Calculated properties

Q: What does r2SCAN + transition-state theory give for H interstitial in amorphous In-Sn-Zn-O (In:Sn:Zn = 1:1:1) (averaged across sites) (remark: a learned potential made the glass; not checked against measurements; leaves out hops that are too fast for the theory, which lowers the mean)?
A: The common logarithm of the proton jump frequency in s⁻¹ from one O to another over the lowest barrier, charge state +1, at 100 °C is 4.7, the common logarithm of the proton jump frequency in s⁻¹ from one O to another over the lowest barrier, charge state +1, at 250 °C is 7.1 and the common logarithm of the proton jump frequency in s⁻¹ from one O to another over the lowest barrier, charge state +1, at 400 °C is 8.5.

Task: estimate the HSE06 + transition-state theory with r2SCAN prefactors result for oxygen interstitial (O_i) in amorphous In-Ga oxide with In:Ga = 1:5 (averaged across sites) (remark: a learned potential made the glass; not checked against measurements; a lower hop is often missed).
Answer: decimal logarithm of the per-second rate at which the extra oxide ion moves on over the lowest barrier, charge -2, at 100 °C 1.4, decimal logarithm of the per-second rate at which the extra oxide ion moves on over the lowest barrier, charge -2, at 250 °C 4.8 and decimal logarithm of the per-second rate at which the extra oxide ion moves on over the lowest barrier, charge -2, at 400 °C 6.7

Task: estimate the HSE06 + transition-state theory with r2SCAN prefactors result for an O vacancy holding one H in amorphous In-W oxide (In:W = 5:1) (mean over sites) (remark: a learned potential made the glass; not checked against measurements; in r2SCAN it would probably ionise first at some sites).
Answer: log10(k/s⁻¹) of the lowest-barrier metal-to-metal H hop at 100 °C, q = +1 -3.5, log10(k/s⁻¹) of the lowest-barrier metal-to-metal H hop at 250 °C, q = +1 1.4 and log10(k/s⁻¹) of the lowest-barrier metal-to-metal H hop at 400 °C, q = +1 4.1

Task: estimate the DD-PBE0 + transition-state theory with r2SCAN prefactors result for O interstitial in amorphous In-Ga-Zn-O (In:Ga:Zn = 5:1:3) (averaged across sites) (remark: a learned potential made the glass; not checked against measurements; it may sooner change its charge at most sites; a lower hop is often missed).
Answer: decimal logarithm of the per-second rate at which the extra oxide ion moves on over the lowest barrier, charge -2, at 100 °C 0.4, decimal logarithm of the per-second rate at which the extra oxide ion moves on over the lowest barrier, charge -2, at 250 °C 4.2 and decimal logarithm of the per-second rate at which the extra oxide ion moves on over the lowest barrier, charge -2, at 400 °C 6.3

Task: estimate the DD-PBE0 + transition-state theory with r2SCAN prefactors result for hydrogen interstitial (H_i) in amorphous In-Ta oxide with In:Ta = 5:1 (averaged across sites) (remark: a learned potential made the glass; not checked against measurements).
Answer: common logarithm of the proton jump frequency in s⁻¹ from one O to another over the lowest barrier, charge state +1, at 100 °C 5.5 and common logarithm of the proton jump frequency in s⁻¹ from one O to another over the lowest barrier, charge state +1, at 250 °C 7.6

Q: What does HSE06 (relaxed in HSE06) + transition-state theory with r2SCAN prefactors give for O2 as a molecular interstitial in a low-density model of amorphous InGaZnO4 at 5.24 g/cm³ (mean of void-adjacent sites) (remark: a learned potential made the glass; not checked against measurements; only 4 of 8 sites gave a value; it may sooner change its charge at most sites; a lower hop is often missed; one hop doesn't show how mobile it is)?
A: The log10 of the lowest-barrier hop rate per second for O2 migration, charge 0, at 100 °C is -16.5, the log10 of the lowest-barrier hop rate per second for O2 migration, charge 0, at 250 °C is -8.7 and the log10 of the lowest-barrier hop rate per second for O2 migration, charge 0, at 400 °C is -4.4.

Task: estimate the HSE06 (relaxed in HSE06) + transition-state theory with r2SCAN prefactors result for H interstitial in amorphous In-Ga-Zn-O (In:Ga:Zn = 1:1:4) (averaged across sites) (remark: a learned potential made the glass; not checked against measurements).
Answer: common logarithm of the proton jump frequency in s⁻¹ from one O to another over the lowest barrier, charge state +1, at 100 °C 5.4 and common logarithm of the proton jump frequency in s⁻¹ from one O to another over the lowest barrier, charge state +1, at 250 °C 7.5

Task: estimate the HISS + transition-state theory with r2SCAN prefactors result for hydrogen interstitial (H_i) in amorphous In-Ga oxide with In:Ga = 1:2 (averaged across sites) (remark: a learned potential made the glass; not checked against measurements; in r2SCAN it would probably ionise first at some sites; leaves out hops that are too fast for the theory, which lowers the mean).
Answer: log10(k/s⁻¹) of the lowest-barrier metal-to-metal H hop at 100 °C, q = -1 -0.5

Q: What does r2SCAN + transition-state theory give for O-vacancy defect in a-Ga-Sn-Zn-O of metal composition Ga:Sn:Zn = 1:2:4 (atomic) (averaged across sites) (remark: a learned potential made the glass; not checked against measurements)?
A: The order of magnitude (log10) of the per-second rate of the vacancy's lowest-barrier move at 100 °C, charge state +2 is 4.7, the order of magnitude (log10) of the per-second rate of the vacancy's lowest-barrier move at 250 °C, charge state +2 is 7.1 and the order of magnitude (log10) of the per-second rate of the vacancy's lowest-barrier move at 400 °C, charge state +2 is 8.5.

Q: What does DD-PBE0 + transition-state theory with r2SCAN prefactors give for oxygen vacancy in amorphous mixed Sn–Zn oxide, metal ratio Sn:Zn = 1:1 (averaged across sites) (remark: a learned potential made the glass; not checked against measurements; in r2SCAN it would probably ionise first at most sites; a larger cell would probably lower r2SCAN's barrier at most sites)?
A: The order of magnitude (log10) of the per-second rate of the vacancy's lowest-barrier move at 100 °C, charge state 0 is -8.2, the order of magnitude (log10) of the per-second rate of the vacancy's lowest-barrier move at 250 °C, charge state 0 is -2.0 and the order of magnitude (log10) of the per-second rate of the vacancy's lowest-barrier move at 400 °C, charge state 0 is 1.5.

Q: What does r2SCAN + transition-state theory give for oxygen interstitial (O_i) in amorphous Ga-Zn oxide with Ga:Zn = 2:1 (averaged across sites) (remark: a learned potential made the glass; not checked against measurements; it may sooner change its charge at most sites; a lower hop is often missed)?
A: The log10 of the per-second rate at which the O–O bond moves to another pair of O by its lowest-barrier path, charge state 0, at 100 °C is -0.5, the log10 of the per-second rate at which the O–O bond moves to another pair of O by its lowest-barrier path, charge state 0, at 250 °C is 3.4 and the log10 of the per-second rate at which the O–O bond moves to another pair of O by its lowest-barrier path, charge state 0, at 400 °C is 5.5.

Task: estimate the HSE06 + transition-state theory with r2SCAN prefactors result for interstitial molecular O2 in amorphous gallium zinc oxide (Ga:Zn = 1:5) (mean of void-adjacent sites) (remark: a learned potential made the glass; not checked against measurements; it may sooner change its charge at most sites; a lower hop is often missed; one hop doesn't show how mobile it is).
Answer: log10 of the lowest-barrier hop rate per second for O2 migration, charge 0, at 100 °C -10.5, log10 of the lowest-barrier hop rate per second for O2 migration, charge 0, at 250 °C -3.9 and log10 of the lowest-barrier hop rate per second for O2 migration, charge 0, at 400 °C -0.2